Simulation summary

1. the aqueous cleavage of the Si-O bond of Si(OH)2F-OSiH3 (a cluster model of SiO2) by water, 4 further explicit waters, in pure water, associative path: PBE0-D3(BJ)/SMD//B3LYP-D4 (remark: this method missed its lab check) Gibbs free energy of the reactant complex relative to the separated reactants at 25 °C 3.8 kJ/mol, ΔG_TS1 relative to the sum of the isolated reactants (Si–O bond making, T = 25 °C) 43.8 kJ/mol, free-energy difference at 25 °C (first intermediate, an adduct, minus separated reactants) 31.6 kJ/mol, Gibbs energy ΔG of the 2nd intermediate (addition complex) relative to the infinitely separated reactants at 25 °C 46.5 kJ/mol, free energy of the H-transfer transition state TS3 relative to the isolated reactants at 25 °C 54.3 kJ/mol, Gibbs free energy change for forming the third intermediate (adduct) from the isolated reactants at 25 °C 50.8 kJ/mol
2. reaction Ni(acac)2* → Ni(CH3C(O)CHC(CH2)O)(acac)* + H* on Ni/Si-terminated NiSi(111) precovered with 3.9 I per nm², 1.54 nm² cell, acac: acetylacetonate: harmonic transition-state theory on rev-vdW-DF2 (remark: this method missed its lab check on clean surfaces' barriers; may be too fast, as any rise to the separated fragments isn't counted) 200 °C forward rate constant, log10(k/s⁻¹) -1.4, 300 °C forward rate constant, log10(k/s⁻¹) 1.2, 400 °C forward rate constant, log10(k/s⁻¹) 3.1, decadic logarithm of the reactive sticking coefficient at 300 °C in the absence of blocking by the layer -2.3
3. reaction EtCpH* → (EtCp)* + H* on Al-terminated NiAl(100), EtCpH: 1-ethylcyclopentadiene: RPBE//rev-vdW-DF2 (remark: not checked against measurements) energy change of the surface reaction, each species adsorbed on its own -0.24 eV
4. Ga₃AlP₄ (gallium aluminum phosphide) (P4̄3m), Be replacing Al (BeAl), an ordered alloy: DD-RSH-CAM (remark: this method missed its lab check) highest stable charge state 0.00 e, q_min (lowest stable charge state) -1 e
5. cyclo[CCHCH₂CH₂CHCHCHCH] on the Al/Cu-terminated θ-CuAl₂(101) surface: rev-vdW-DF2 closest C(ads)–Al(surf) contact 2.02 Å, closest C(ads)–Cu(surf) contact 2.15 Å, maximum C–C bond distance in the adsorbate 1.54 Å
6. (1̄11)-oriented monoclinic HfO₂ after surface hydroxylation (2.3 × 10¹⁴ terminal and 2.3 × 10¹⁴ bridging OH groups/cm²), C atom (bonded to 3 H and C; one of 8 alike) of intact adsorbed Ti(OiPr)4, coverage 0.57 per nm²: PBEsol ΔSCF on r2SCAN+rVV10 geometries (remark: its lab check passed, but had no case like this) C 1s core ionization energy (relative to the vacuum level of the surface with no adsorbate, calibrated using one experimental peak) 289.73 eV
7. substitutional tungsten (W_Zn) with additional hydrogen near the a-Al₂O₃/a-InGaZn₄O₇ heterointerface, 6.9 Å into the amorphous InGaZn4O7 from interface 1: r2SCAN (remark: one site in one model; not checked against measurements) passivation reaction energy at the midgap Fermi level of amorphous InGaZn₄O₇, chemical potential set by H₂ molecules (negative if exothermic) -0.50 eV
8. GaAs (gallium arsenide), vacancy–Ga complex (VAs–GaAs), charge +2, spin 1/2, about Cs symmetry, nucleus: Ga with 3 As at 2.43 to 2.47 Å and 1 Ga at 2.46 Å, 2.46 Å from the atom with the most spin, mean of 2 alike: PBEsol on HSE06 geometries (remark: probably depends on the cell's size; the isotropic part lacks core polarization) isotropic hyperfine parameter a(⁶⁹Ga) 219 MHz, Ga-69 dipolar hyperfine constant A_dip (A∥ = A_iso + 2A_dip) 30.4 MHz
9. gallium zinc oxide (amorphous, 1 Ga per 2 Zn), Ga atom (with a share of the trapped electrons; neighbours O at 1.89, 2.01 and 2.04 Å; nearest metal Zn at 2.61 Å; 1.65 Å from the defect) at an O vacancy holding one H (charge -1; as H on metal; the missing O was bonded to 1 Ga and 3 Zn; nearest metals Ga at 1.7 Å, Zn at 1.9 Å, Zn at 2.1 Å, Zn at 2.3 Å and Ga at 3.5 Å): r2SCAN (remark: a learned potential made the glass; metals trap two of the electrons, and in HSE06 such forms are almost never as stable as charge +1) Δn_s in the atomic sphere relative to the same atom without the defect 0.14
10. α-cristobalite SiO₂(101) surface with 4.9 single silanol groups per nm², band of the Si-O stretch of OH bonded to Si (mixed with the bend of OH bonded to Si; motion of the slab's own bonds; the lower in wavenumber of 2 such; one mode per cell) at the reacting site before the step Zr-O-H* + HfCl4 → Zr-O-HfCl3* + HCl (earlier: ZrCl4 binds at O-H and loses Cl as HCl, then H2O replaces the grafted group's Cl with OH, releasing HCl (three times)), 1.6 nm² cell: r2SCAN+rVV10 mean length of the bonds involved in the stretch 1.627 Å, Cartesian harmonic force constant k coupling the two atoms along their bond 26.9 eV/Å², contribution of the assigned motion to the band 48 %
11. RuSi (ruthenium silicide) (Pm3̄m), vacancy-assisted Mo migration, on Ru's site, paired with a vacancy of Ru: PBEsol on r2SCAN geometries (remark: not checked against measurements; an upper bound; activation energies built on it missed their lab check) migration energy for three-dimensional diffusion 3.56 eV, E_saddle,max (solute hops) − E_min (solute–vacancy pair) 3.39 eV
12. gallium zinc oxide (amorphous, 1 Ga per 5 Zn), defect-free: LAK ΔSCF on r2SCAN geometries (remark: such values missed their lab check; a learned potential made the glass) shift of the mean binding-energy separation E_B(O 1s) − E_B(Ga 2p) from its crystalline β-Ga₂O₃ value, mean of 7 quenched samples -0.17 eV, Δ⟨E_B(O 1s) − E_B(Ga 2p)⟩ relative to crystalline β-Ga₂O₃, minimum of 7 quenched samples -0.31 eV, Δ(mean ΔBE O 1s − Ga 2p) vs crystalline β-Ga₂O₃, highest among 7 quenched samples -0.02 eV, 1 × standard deviation of the change in the average binding-energy difference, O 1s minus Ga 2p, over 7 melt-quenched models 0.09 eV, change in the mean O 1s − Zn 2p binding-energy difference relative to crystalline ZnO, mean over 7 quenched samples -0.29 eV, ΔΔE_B(O 1s − Zn 2p), atom-averaged, relative to crystalline ZnO, lowest of 7 quenched samples -0.40 eV